Calculated properties

compound & space group & functional & result & experiment \\
\hline
hexagonal MoN2Ti & P-6m2 & PBEsol & elastic stiffness constant C13 146.2 GPa; elastic stiffness constant C33 765.7 GPa; elastic stiffness constant C44 223.4 GPa & - \\
rhombohedral Al2CS & R3m & PBEsol & elastic stiffness constant C13 34.18 GPa; elastic stiffness constant C33 169.6 GPa; elastic stiffness constant C44 43.77 GPa & - \\
tetragonal Al2Cu & I4/mmm & PBEsol & elastic stiffness constant C13 64.10 GPa; elastic stiffness constant C33 173.2 GPa; elastic stiffness constant C44 3.55 GPa; Poisson's ratio (Voigt–Reuss–Hill average) 0.408 & Al2Cu (I4/mcm): Poisson's ratio 0.34 \\
TaVMo & P3m1 & optB88-vdW & elastic stiffness constant C13 172.1 GPa; elastic stiffness constant C33 265.4 GPa; elastic stiffness constant C44 78.69 GPa; Poisson's ratio (Voigt–Reuss–Hill average) 0.362; speed of sound (longitudinal, polycrystalline) 5.055 km s⁻¹; shear sound speed (polycrystalline) 2.354 km s⁻¹ & - \\
hexagonal CoCu & P-6m2 & PBE & elastic stiffness constant C13 84.41 GPa; elastic stiffness constant C33 280.5 GPa; elastic stiffness constant C44 43.90 GPa; maximum local spin moment 1.590 Bohr magnetons; Drude plasma frequency for light polarized in the basal plane 6.741 eV; ρ × λ (directional average) 6.584 10⁻¹⁶ Ω m² & - \\
trigonal BiHgNSi & P3m1 & optB88-vdW & elastic stiffness constant C13 24.55 GPa; elastic stiffness constant C33 110.1 GPa; elastic stiffness constant C44 0.51 GPa; Poisson's ratio (Voigt–Reuss–Hill average) 0.415; speed of sound (longitudinal, polycrystalline) 2.833 km s⁻¹; shear sound speed (polycrystalline) 1.082 km s⁻¹ & - \\
rhombohedral Be3CdS3Se & R3m & r²SCAN & elastic stiffness constant C13 40.64 GPa; elastic stiffness constant C33 192.9 GPa; elastic stiffness constant C44 33.13 GPa; Poisson's ratio (Voigt–Reuss–Hill average) 0.270; speed of sound (longitudinal, polycrystalline) 5.992 km s⁻¹; shear sound speed (polycrystalline) 3.362 km s⁻¹ & - \\
rhombohedral Br6PbSn & R3 & PBE+D3 & elastic stiffness constant C13 7.93 GPa; elastic stiffness constant C33 21.23 GPa; elastic stiffness constant C44 7.34 GPa; Poisson's ratio (Voigt–Reuss–Hill average) 0.313 & - \\
tetragonal Cd5S2SeTe2 & I-4m2 & PBE & elastic stiffness constant C13 37.54 GPa; elastic stiffness constant C33 52.97 GPa; elastic stiffness constant C44 20.70 GPa; Poisson's ratio (Voigt–Reuss–Hill average) 0.346; speed of sound (longitudinal, polycrystalline) 3.497 km s⁻¹; shear sound speed (polycrystalline) 1.696 km s⁻¹ & - \\
trigonal SSeTeZn3 & P3m1 & PBE & elastic stiffness constant C13 30.71 GPa; elastic stiffness constant C33 104.7 GPa; elastic stiffness constant C44 22.69 GPa; Poisson's ratio (Voigt–Reuss–Hill average) 0.291; speed of sound (longitudinal, polycrystalline) 4.240 km s⁻¹; shear sound speed (polycrystalline) 2.302 km s⁻¹ & - \\
TaVC2 & P4/mmm & PBE & elastic stiffness constant C13 128.9 GPa; elastic stiffness constant C33 669.2 GPa; elastic stiffness constant C44 177.0 GPa & - \\
NbMoC2 & P4/mmm & PBEsol & elastic stiffness constant C13 144.8 GPa; elastic stiffness constant C33 721.3 GPa; elastic stiffness constant C44 162.5 GPa; Poisson's ratio (Voigt–Reuss–Hill average) 0.252; speed of sound (longitudinal, polycrystalline) 8.515 km s⁻¹; shear sound speed (polycrystalline) 4.902 km s⁻¹ & - \\
hexagonal C2SiSn & P6_3mc & r²SCAN & elastic stiffness constant C13 62.10 GPa; elastic stiffness constant C33 433.5 GPa; elastic stiffness constant C44 98.85 GPa & - \\
PdPtS2 & R3m & optB88-vdW & elastic stiffness constant C13 39.10 GPa; elastic stiffness constant C33 71.94 GPa; elastic stiffness constant C44 23.39 GPa; Poisson's ratio (Voigt–Reuss–Hill average) 0.323 & - \\
InAl2As3 & P3m1 & PBE & elastic stiffness constant C13 29.88 GPa; elastic stiffness constant C33 121.1 GPa; elastic stiffness constant C44 30.14 GPa; Poisson's ratio (Voigt–Reuss–Hill average) 0.258; theoretical Vickers hardness (Hv, empirical model) 5.192 GPa; speed of sound (longitudinal, polycrystalline) 4.979 km s⁻¹ & - \\
tetragonal Br5K3Na2 & I4/mmm & PBE & elastic stiffness constant C13 6.23 GPa; elastic stiffness constant C33 32.62 GPa; elastic stiffness constant C44 6.18 GPa & - \\